{"formula": "GaIr2Hf", "sg": "#139", "xc": "PBEsol", "E_form [eV atom⁻¹]": -0.79}